formula  case  theory  remark  result
SiF2CH3* → SiFCH3* + F* on the Ni/Si-terminated NiSi(010) surface (lattice parameters b < a < c)  -  harmonic transition-state theory on rev-vdW-DF2  this method missed its lab check on barriers  log10 of the forward rate constant in s⁻¹ at 200 °C 8.5; log10 of the forward rate constant in s⁻¹ at 300 °C 9.2; log10 of the forward rate constant in s⁻¹ at 400 °C 9.7; log10 of the reverse rate constant in s⁻¹ at 300 °C, per site at unit coverages 5.9
H elimination from adsorbed cyclo[C(CH2CH3)CH2CH2CH2CH] to adsorbed cyclo[C(CH2CH3)CH2CH2CHCH] plus adsorbed H on the Al-terminated NiAl(100) surface  -  harmonic transition-state theory on optB88-vdW//rev-vdW-DF2  the same calculation in rev-vdW-DF2 missed its lab check on barriers  log10 of the forward rate constant in s⁻¹ at 200 °C 5.1; log10 of the forward rate constant in s⁻¹ at 300 °C 6.5; log10 of the forward rate constant in s⁻¹ at 400 °C 7.5; log10 of the reverse rate constant in s⁻¹ at 300 °C, per site at unit coverages 2.3; log10 of the reactive sticking coefficient at 300 °C 0.0
surface reaction Al(C2H5)(acac)(ads) → Al(C2H5)(ads) + acac(ads) on Al/Ru-terminated RuAl(110)  acac: acetylacetonate  harmonic transition-state theory on RPBE//rev-vdW-DF2  DFT didn't follow the whole path  log10 of the forward rate constant in s⁻¹ at 200 °C 5.3; log10 of the forward rate constant in s⁻¹ at 300 °C 6.9; log10 of the forward rate constant in s⁻¹ at 400 °C 8.0; log10 of the reverse rate constant in s⁻¹ at 300 °C, per site at unit coverages 8.8
the reaction Rh(CH2CHCH2)(CO)2* → Rh(CH2CHCH)(CO)2* + H* on Rh(211) precovered with 11.2 H per nm²  1.07 nm² cell  harmonic transition-state theory on rev-vdW-DF2  this method missed its lab check on clean surfaces' barriers; the layer rearranges into a higher form than its reference, and a lower one may exist; may be too fast, as any rise to the separated fragments isn't counted  log10 of the forward rate constant in s⁻¹ at 200 °C 7.8; log10 of the forward rate constant in s⁻¹ at 300 °C 8.7; log10 of the forward rate constant in s⁻¹ at 400 °C 9.4; log10 of the reactive uptake coefficient at 300 °C, excluding site blocking by the layer 0.0
the reaction Si2Cl6* → SiCl2SiCl3* + Cl* on Si-terminated C54-TiSi2(111) precovered with 1.7 C6H6 per nm²  1.82 nm² cell  harmonic transition-state theory on RPBE//rev-vdW-DF2  may be too fast, as any rise to the separated fragments isn't counted; the reactant is unbound in this method, so this means little  log10 of the forward rate constant in s⁻¹ at 200 °C 3.9; log10 of the forward rate constant in s⁻¹ at 300 °C 5.3; log10 of the forward rate constant in s⁻¹ at 400 °C 6.4
reaction Ir(MeCp)(cod)* → Ir(MeCp)* + cod* on Ir(211)  cod: 1,5-cyclooctadiene  harmonic transition-state theory on RPBE//rev-vdW-DF2  an adsorbate's ring lies on the surface, and has nearly left its metal; DFT didn't follow the whole path; an earlier saddle may be higher  log10 of the forward rate constant in s⁻¹ at 200 °C 4.9; log10 of the forward rate constant in s⁻¹ at 300 °C 6.4; log10 of the forward rate constant in s⁻¹ at 400 °C 7.5
the reaction Al(CH3CH(CH2)CH3)I2* → AlI2* + CH3CH(CH2)CH3* on Al/Cu-terminated θ-CuAl2(101)  -  harmonic transition-state theory on rev-vdW-DF2  this method missed its lab check on barriers  log10 of the forward rate constant in s⁻¹ at 200 °C 4.9; log10 of the forward rate constant in s⁻¹ at 300 °C 6.2; log10 of the forward rate constant in s⁻¹ at 400 °C 7.1; log10 of the reverse rate constant in s⁻¹ at 300 °C, per site at unit coverages 9.0; log10 of the reactive sticking coefficient at 300 °C 0.0
reaction Mo((CH3)3CN)2Cl2* → Mo((CH3)3CN)Cl2* + (CH3)3CN* on Mo(110) precovered with 11.4 Si per nm²  1.75 nm² cell  harmonic transition-state theory on optB88-vdW//rev-vdW-DF2  the same calculation in rev-vdW-DF2 missed its lab check on clean surfaces' barriers; the surface itself rearranges; an adsorbed state may be short-lived; the barrier may be too high, as the path starts above the reactants' lowest state; may be too fast, as any rise to the separated fragments isn't counted  log10 of the forward rate constant in s⁻¹ at 200 °C 3.2; log10 of the forward rate constant in s⁻¹ at 300 °C 4.8; log10 of the forward rate constant in s⁻¹ at 400 °C 6.0
surface reaction CH3CH(CH3)N_ads → CH3CH(CH2)N_ads + H_ads on CoSi2(110), Co/Si termination  -  harmonic transition-state theory on r2SCAN+rVV10//rev-vdW-DF2  the same calculation in rev-vdW-DF2 missed its lab check on barriers  log10 of the forward rate constant in s⁻¹ at 200 °C 1.1; log10 of the forward rate constant in s⁻¹ at 300 °C 3.1; log10 of the forward rate constant in s⁻¹ at 400 °C 4.5; log10 of the reverse rate constant in s⁻¹ at 300 °C, per site at unit coverages 4.6
reaction Al(Me-amd)(CH3)* → Al(Me-amd)* + CH3* on Al-terminated Ni2Al3(10-11)  Me-amd: N,N'-dimethylacetamidinate  harmonic transition-state theory on r2SCAN+rVV10//rev-vdW-DF2  the same calculation in rev-vdW-DF2 missed its lab check on barriers; the saddle has no imaginary mode on a rigid slab  log10 of the forward rate constant in s⁻¹ at 200 °C -3.7; log10 of the forward rate constant in s⁻¹ at 300 °C -1.0; log10 of the forward rate constant in s⁻¹ at 400 °C 1.0; log10 of the reverse rate constant in s⁻¹ at 300 °C, per site at unit coverages 1.3
the reaction Ta(CH3O)4N* + H* → Ta(CH3O)3N* + CH3OH* on N-terminated ε-TaN(10-11)  -  harmonic transition-state theory on RPBE//rev-vdW-DF2  the saddle is only one stage's, and another may be higher; a lower path, on which other bonds change too, may exist; a much lower path may exist; DFT didn't follow the whole path  log10 of the site-normalized forward rate constant in s⁻¹ at unit coverages, 200 °C -6.3; log10 of the site-normalized forward rate constant in s⁻¹ at unit coverages, 300 °C -2.8; log10 of the site-normalized forward rate constant in s⁻¹ at unit coverages, 400 °C -0.3; log10 of the reverse rate constant in s⁻¹ at 300 °C, per site at unit coverages 0.0
SiCl4* → SiCl3* + Cl* elementary reaction on Si-terminated NiSi2 ((111) facet) with an Cl precoverage of 5.2 per nm²  1.15 nm² cell  harmonic transition-state theory on optB88-vdW//rev-vdW-DF2  the same calculation in rev-vdW-DF2 missed its lab check on clean surfaces' barriers  log10 of the forward rate constant in s⁻¹ at 200 °C -1.2; log10 of the forward rate constant in s⁻¹ at 300 °C 1.2; log10 of the forward rate constant in s⁻¹ at 400 °C 2.9; log10 of the reverse rate constant in s⁻¹ at 300 °C, per site at unit coverages -0.2; log10 of the reactive uptake coefficient at 300 °C, excluding site blocking by the layer -8.6
the reaction Ru(CO)2* → Ru(CO)* + CO* on Ru(0001)  -  harmonic transition-state theory on rev-vdW-DF2  this method missed its lab check on barriers; a ligand is bound by another atom than usual  log10 of the forward rate constant in s⁻¹ at 200 °C 9.1; log10 of the forward rate constant in s⁻¹ at 300 °C 9.9; log10 of the forward rate constant in s⁻¹ at 400 °C 10.5
reaction Al(CH3)2Cl* → Al(CH3)Cl* + CH3* on Al-terminated Al3Ti(110) precovered with 3.6 CH3CH(CH3)O per nm²  1.4 nm² cell  harmonic transition-state theory on rev-vdW-DF2  this method missed its lab check on clean surfaces' barriers; the layer rearranges into a higher form than its reference, and a lower one may exist; an adsorbed state may be short-lived; no saddle, and the path may rise further; may be too fast, as any rise to the separated fragments isn't counted  log10 of the forward rate constant in s⁻¹ at 200 °C 7.2; log10 of the forward rate constant in s⁻¹ at 300 °C 7.9; log10 of the forward rate constant in s⁻¹ at 400 °C 8.4
CHNH2* dissociation to CNH2* + H* on the (110) face of Al-terminated D0₂₃ (ZrAl3-type) ZrAl3  -  harmonic transition-state theory on rev-vdW-DF2  this method missed its lab check on barriers  log10 of the forward rate constant in s⁻¹ at 200 °C 5.4; log10 of the forward rate constant in s⁻¹ at 300 °C 6.7; log10 of the forward rate constant in s⁻¹ at 400 °C 7.7; log10 of the reverse rate constant in s⁻¹ at 300 °C, per site at unit coverages 6.7
Hf(NH2)F3* → HfF3* + NH2* on Hf/N-terminated HfN(100)  -  harmonic transition-state theory on r2SCAN+rVV10//rev-vdW-DF2  the same calculation in rev-vdW-DF2 missed its lab check on barriers  log10 of the forward rate constant in s⁻¹ at 200 °C 0.8; log10 of the forward rate constant in s⁻¹ at 300 °C 3.0; log10 of the forward rate constant in s⁻¹ at 400 °C 4.6; log10 of the reverse rate constant in s⁻¹ at 300 °C, per site at unit coverages 9.9
the reaction Si(CH3)2(N(CH3)2)* → Si(CH3)(N(CH3)2)* + CH3* on W(110)  -  harmonic transition-state theory on rev-vdW-DF2  this method missed its lab check on barriers  log10 of the forward rate constant in s⁻¹ at 200 °C 7.4; log10 of the forward rate constant in s⁻¹ at 300 °C 8.4; log10 of the forward rate constant in s⁻¹ at 400 °C 9.1; log10 of the reverse rate constant in s⁻¹ at 300 °C, per site at unit coverages 2.3
dissociation of adsorbed Si3H8 into adsorbed SiH3SiH2SiH2 and an adsorbed H atom on Si-terminated MnP-type RhSi(011) (axes b < a < c)  -  harmonic transition-state theory on r2SCAN+rVV10//rev-vdW-DF2  the same calculation in rev-vdW-DF2 missed its lab check on barriers; it probably has a faster way to split  log10 of the forward rate constant in s⁻¹ at 200 °C 12.9; log10 of the forward rate constant in s⁻¹ at 300 °C 12.9; log10 of the forward rate constant in s⁻¹ at 400 °C 12.9; log10 of the reverse rate constant in s⁻¹ at 300 °C, per site at unit coverages 2.5
reaction CoH* + H* → Co* + H2* on Co(0001)  -  harmonic transition-state theory on r2SCAN+rVV10//rev-vdW-DF2  the same calculation in rev-vdW-DF2 missed its lab check on barriers; the saddle is only one stage's, and another may be higher; DFT didn't follow the whole path  log10 of the site-normalized forward rate constant in s⁻¹ at unit coverages, 200 °C 1.6; log10 of the site-normalized forward rate constant in s⁻¹ at unit coverages, 300 °C 3.8; log10 of the site-normalized forward rate constant in s⁻¹ at unit coverages, 400 °C 5.3; log10 of the reverse rate constant in s⁻¹ at 300 °C, per site at unit coverages 8.6
dissociation of adsorbed SiICH3 into SiCH3* and I* on Si-terminated Mo5Si3(110)  -  harmonic transition-state theory on r2SCAN+rVV10//rev-vdW-DF2  the same calculation in rev-vdW-DF2 missed its lab check on barriers  log10 of the forward rate constant in s⁻¹ at 200 °C 9.6; log10 of the forward rate constant in s⁻¹ at 300 °C 10.1; log10 of the forward rate constant in s⁻¹ at 400 °C 10.4; log10 of the reverse rate constant in s⁻¹ at 300 °C, per site at unit coverages 3.3
AlH2(C5H5)(ads) → AlH(C5H5)(ads) + H(ads) on CoAl(110) with mixed Al/Co termination  -  harmonic transition-state theory on RPBE//rev-vdW-DF2  an adsorbate's ring lies on the surface, and has nearly left its metal  log10 of the forward rate constant in s⁻¹ at 200 °C 12.9; log10 of the forward rate constant in s⁻¹ at 300 °C 13.0; log10 of the forward rate constant in s⁻¹ at 400 °C 13.0; log10 of the reverse rate constant in s⁻¹ at 300 °C, per site at unit coverages 12.8